Computed values

| formula | case | method | result |
|---|---|---|---|
| gaseous thd | name: the neutral radical of the 2,2,6,6-tetramethyl-3,5-heptanedionato ligand | ωB97X-D3(BJ) | sum of Hirshfeld atomic charges in the CH group 0.08 e; Hirshfeld spin per CH$_{3}$ unit 0.00; lowest Hirshfeld spin population on one C atom that bears no H 0.00; highest Hirshfeld spin population on one C atom that bears no H 0.02; lowest Hirshfeld spin population among the oxygen atoms 0.16; highest O Hirshfeld spin population 0.20 |
| gaseous CF2=CH | name: 2,2-difluorovinyl radical | ωB97X-D3(BJ) | sum of Hirshfeld atomic charges in the CH group -0.01 e; Hirshfeld charge q of the C atom without C–H bonds 0.12 e; Hirshfeld partial charge on each fluorine atom -0.06 e; Hirshfeld spin population on the CH group 0.89; Hirshfeld ρ$_{spin}$(C not bonded to H) 0.06; spin population (Hirshfeld) of each fluorine atom 0.04 |